formula, space group, method, resistivity temperature coefficient α at 300 K [% per K], volume resistivity at 77 K [μΩ cm], lowest 8 nm nanowire resistivity among the three axes at 300 K [μΩ cm], current-weighted average electron MFP ⟨ℓ⟩ at 300 K [nm], Drude relaxation time at 300 K [fs], κel at 300 K from the Wiedemann–Franz relation [W/(m K)]
TiIrPtZn, I-4m2, PBEsol with spin–orbit coupling, 0.36, 1.6, 6.1, 12, 19, 72
Hf2 Ni1, "I4/mcm, #140", PBEsol with spin–orbit coupling, 0.35, 32, 140, 2.1, 12, 4.5
Zr5SiSb3, P63/mcm, PBEsol with spin–orbit coupling, 0.37, 8.4, 65, 5.8, 15, 13
C15 LaPt2, "Fd-3m, #227", r2SCAN meta-GGA, 0.34, 6.0, 51, 9.7, 18, 26